First-principles data

gas-phase dissociation InMe2(SMe) → InMe2 + SMe by CCSD(T)//ωB97X-D3(BJ) (remark: not checked against measurements) -> dissociation energy at 0 K 3.17 eV
the gas-phase dissociation MeSO3H → SO2(OH) + CH3, parent molecule: methanesulfonic acid by PBE0-D3(BJ)//ωB97X-D3(BJ) (remark: not checked against measurements) -> dissociation energy at 0 K 3.20 eV
vapor-phase elimination of atomic H from ZrH3Cl to give ZrH2Cl by PBE0-D3(BJ)//ωB97X-D3(BJ) (remark: not checked against measurements; a structure keeps a stray imaginary mode) -> dissociation energy at 0 K 2.92 eV
vapor-phase elimination of atomic Cl from GeHCl2 to give GeHCl by r2SCAN-D4//ωB97X-D3(BJ) (remark: not checked against measurements) -> dissociation energy at 0 K 2.81 eV
vapor-phase elimination of atomic Cl from AlFCl to give AlF by r2SCAN-D4//ωB97X-D3(BJ) (remark: not checked against measurements) -> dissociation energy at 0 K 3.23 eV
gas-phase dissociation Ru(PMe3) → Ru + PMe3 by CCSD(T)//ωB97X-D3(BJ) (remark: not checked against measurements; an atom's spin-orbit lowering may be too small) -> dissociation energy at 0 K 1.62 eV
the gas-phase dissociation CCl2Br2 → CCl2Br + Br by CCSD(T)//ωB97X-D3(BJ) (remark: not checked against measurements) -> dissociation energy at 0 K 2.26 eV
vapor-phase elimination of atomic Cl from SeCl(NH2) to give Se(NH2) by B2GP-PLYP-D3(BJ)//ωB97X-D3(BJ) (remark: not checked against measurements) -> dissociation energy at 0 K 2.48 eV
gas-phase dissociation GaMe2Br → GaMe2 + Br by r2SCAN-D4//ωB97X-D3(BJ) (remark: not checked against measurements) -> dissociation energy at 0 K 4.13 eV
reaction WF5(SH)(g) → WF5(g) + SH(g) by ωB97M-V//ωB97X-D3(BJ) (remark: not checked against measurements) -> dissociation energy at 0 K 2.16 eV
vapor-phase elimination of atomic O from HOCO to give C(OH), parent molecule: hydroxyformyl radical by CCSD(T)//ωB97X-D3(BJ) (remark: not checked against measurements) -> dissociation energy at 0 K 6.51 eV
gas-phase dissociation ZnCl(dmae) → ZnCl + dmae, dmae: 2-dimethylaminoethoxo by r2SCAN-D4//ωB97X-D3(BJ) (remark: not checked against measurements) -> dissociation energy at 0 K 3.89 eV